Calculated properties

## trigonal Mg₄H₂O₅ (P3̄m1), uniaxially strained by +1% along [11̄00]
HSE06@PBE results
calculated E_g: 6.1 eV

## LaYAl2O6 (R32), +0.8% biaxial strain in the (0001) plane
PBEsol results
cell volume per atom: 11 A^3/atom